DFT results

[DFT-PBEsol] GeSb2Te4 [R-3m], +2% uniaxial strain along [1-100], other dimensions held: mean nearest-neighbour (NN) spacing = 2.980 Å, shortest Te–neighbor distance in the first coordination shell = 2.952 Å, first-shell Te bond distance (max.) = 3.288 Å
[PBE+D3(BJ)] Nb2SSe2Te [P3m1], on the lattice of Mo2SSe2Te: mean nearest-neighbour (NN) spacing = 2.566 Å, average Nb-site bond length (6 nearest neighbors) = 2.597 Å
[DFT-PBE] TiMoTe4, two-dimensional crystal, same cell size and shape as WMoTe4: mean nearest-neighbour (NN) spacing = 2.749 Å, height difference Δz between the highest and lowest atoms = 3.670 Å, average Ti-site bond length (8 nearest neighbors) = 2.939 Å
[DFT-PBEsol] monoclinic ordered InSe0.25S0.75 [Pm, #6], applied [001]–[010] shear of +2.4%: mean nearest-neighbour (NN) spacing = 2.539 Å, shortest In–neighbor distance in the first coordination shell = 2.511 Å, first-shell In bond distance (max.) = 2.780 Å
[DFT-PBEsol] orthorhombic ordered W0.5Mo0.5N [Pmm2, #25], applied [001]–[100] shear of +3%: mean nearest-neighbour (NN) spacing = 2.155 Å, shortest W–neighbor distance in the first coordination shell = 2.145 Å, first-shell W bond distance (max.) = 2.191 Å
[PBE+D3(BJ)] WMoS4 [P-6m2], +2% uniaxial strain along [1-100], other dimensions held: mean nearest-neighbour (NN) spacing = 2.406 Å, shortest W–neighbor distance in the first coordination shell = 2.409 Å, first-shell W bond distance (max.) = 2.423 Å
[DFT (LDA)] tetragonal Mg2PbAsBr3 [P4/mmm, #123], same cell size and shape as Mg2PbPBr3: mean nearest-neighbour (NN) spacing = 2.806 Å, average As-site bond length (6 nearest neighbors) = 2.811 Å
[DFT-PBEsol] trigonal In3Ga3N4As2 [P3m1, #156], uniaxially strained by +2.25% along [0001], zero transverse strain: mean nearest-neighbour (NN) spacing = 2.174 Å, shortest In–neighbor distance in the first coordination shell = 2.147 Å, first-shell In bond distance (max.) = 2.223 Å
[DFT-PBEsol] rhombohedral ordered Sn0.25Si0.25Ge0.5 [R3m, #160], -3% biaxial (0001) strain at constant perpendicular cell length: mean nearest-neighbour (NN) spacing = 2.438 Å, shortest Si–neighbor distance in the first coordination shell = 2.361 Å, first-shell Si bond distance (max.) = 2.421 Å
[DFT-PBE] rhombohedral MgZnSiGeO6 [R3, #146], +3% biaxial (0001) strain at constant perpendicular cell length: mean nearest-neighbour (NN) spacing = 1.897 Å, shortest Ge–neighbor distance in the first coordination shell = 1.916 Å, first-shell Ge bond distance (max.) = 2.004 Å
[DFT-PBE] tetragonal SrCa2F6 [I4/mmm, #139], +2% biaxial (001) strain at constant perpendicular cell length: mean nearest-neighbour (NN) spacing = 2.454 Å, shortest F–neighbor distance in the first coordination shell = 2.443 Å, first-shell F bond distance (max.) = 3.000 Å
[DFT-PBEsol] monoclinic Hf2TaCN2 [Pm, #6], same cell size and shape as Hf2ZrCN2: mean nearest-neighbour (NN) spacing = 2.252 Å, average Ta-site bond length (6 nearest neighbors) = 2.272 Å
[DFT-PBEsol] trigonal ordered Ta0.5Nb0.5N [P3m1, #156], uniaxially strained by +2% along [11-20], zero transverse strain: mean nearest-neighbour (NN) spacing = 2.196 Å, shortest Ta–neighbor distance in the first coordination shell = 2.192 Å, first-shell Ta bond distance (max.) = 2.219 Å
[DFT-PBE] AuAgSn2 [P-6m2], on the lattice of AuCuSn2: mean nearest-neighbour (NN) spacing = 2.741 Å, average Ag-site bond length (8 nearest neighbors) = 2.785 Å
[DFT-PBEsol] hexagonal MnB2 [P6/mmm, #191], +1.6% biaxial (0001) strain at constant perpendicular cell length: mean nearest-neighbour (NN) spacing = 1.925 Å, shortest Mn–neighbor distance in the first coordination shell = 2.269 Å, first-shell Mn bond distance (max.) = 2.269 Å
[DFT-PBEsol] rhombohedral AgCoO2 [R-3m, #166], uniaxially strained by +1.5% along [0001], zero transverse strain: mean nearest-neighbour (NN) spacing = 1.962 Å, shortest Ag–neighbor distance in the first coordination shell = 2.152 Å, first-shell Ag bond distance (max.) = 2.152 Å
[DFT-PBE] Ge5SnO6, two-dimensional crystal: mean nearest-neighbour (NN) spacing = 2.010 Å, height difference Δz between the highest and lowest atoms = 2.265 Å, unit-cell parameter a = 4.182 Å, unit cell dimension b = 9.515 Å, average Ge-site bond length (4 nearest neighbors) = 2.115 Å
[DFT (r2SCAN)] InGaSSe, sheet, -1% biaxial strain in its plane: mean nearest-neighbour (NN) spacing = 2.492 Å, height difference Δz between the highest and lowest atoms = 5.031 Å, shortest Ga–neighbor distance in the first coordination shell = 2.393 Å, first-shell Ga bond distance (max.) = 2.621 Å
[DFT-PBEsol] hexagonal BaSi2 [P6/mmm, #191], uniaxially strained by +1% along [1-100], zero transverse strain: mean nearest-neighbour (NN) spacing = 2.736 Å, shortest Ba–neighbor distance in the first coordination shell = 3.451 Å, first-shell Ba bond distance (max.) = 3.468 Å
[DFT-PBEsol] tetragonal RbAgO [I4/mmm, #139], same cell size and shape as CsAgO: mean nearest-neighbour (NN) spacing = 2.318 Å, average Rb-site bond length (4 nearest neighbors) = 2.974 Å
[DFT-PBE] LaMn2Ge2 [I4/mmm], +2.25% shear strain between [001] and [100]: mean nearest-neighbour (NN) spacing = 2.583 Å, shortest La–neighbor distance in the first coordination shell = 3.178 Å, first-shell La bond distance (max.) = 3.490 Å
[DFT-PBE] NiCoO2 [R-3m], on the lattice of PtCoO2: mean nearest-neighbour (NN) spacing = 1.945 Å, average Ni-site bond length (2 nearest neighbors) = 1.944 Å
[DFT-PBEsol] tetragonal Cu2TiPd [P4/mmm, #123] (remark: doubtful): mean nearest-neighbour (NN) spacing = 2.643 Å
[DFT (r2SCAN)] monoclinic TaW2Mo2 [C2/m, #12], +1.6% biaxial (001) strain at constant perpendicular cell length: mean nearest-neighbour (NN) spacing = 2.765 Å, shortest Mo–neighbor distance in the first coordination shell = 2.763 Å, first-shell Mo bond distance (max.) = 2.856 Å
[rVV10] monoclinic VSnTe4 [P2/m, #10], same cell size and shape as VPtTe4: mean nearest-neighbour (NN) spacing = 2.745 Å, average Sn-site bond length (6 nearest neighbors) = 2.953 Å
[DFT-PBE] triclinic AgScSTe [P1, #1], same cell size and shape as AgInSTe: mean nearest-neighbour (NN) spacing = 2.591 Å, average Sc-site bond length (4 nearest neighbors) = 2.649 Å
[DFT-PBE] trigonal ZrTi2N3 [P-3m1, #164], uniaxially strained by +1.5% along [0001], zero transverse strain: mean nearest-neighbour (NN) spacing = 2.178 Å, shortest N–neighbor distance in the first coordination shell = 2.158 Å, first-shell N bond distance (max.) = 2.272 Å
[DFT-PBE] cubic ZrOS [P2_13, #198], uniaxially strained by +1.5% along [111], zero transverse strain: mean nearest-neighbour (NN) spacing = 2.265 Å, shortest O–neighbor distance in the first coordination shell = 2.102 Å, first-shell O bond distance (max.) = 2.115 Å
[DFT-PBEsol] InAuPdSn [P3m1], on the lattice of InAuNiSn: mean nearest-neighbour (NN) spacing = 2.640 Å, average Pd-site bond length (8 nearest neighbors) = 2.659 Å
[DFT (LDA)] rock-salt HfC [Fm-3m], +2.25% shear strain between [001] and [110]: mean nearest-neighbour (NN) spacing = 2.289 Å, shortest Hf–neighbor distance in the first coordination shell = 2.289 Å, first-shell Hf bond distance (max.) = 2.289 Å
[DFT-PBEsol] BiSbS3, two-dimensional crystal: mean nearest-neighbour (NN) spacing = 2.724 Å, height difference Δz between the highest and lowest atoms = 6.534 Å, unit-cell parameter a = 3.925 Å, d_avg (S site to first-shell neighbours) = 2.798 Å
[DFT-PBE] tetragonal HfVN2 [P4/mmm, #123], same cell size and shape as HfNbN2: mean nearest-neighbour (NN) spacing = 2.238 Å, average V-site bond length (6 nearest neighbors) = 2.239 Å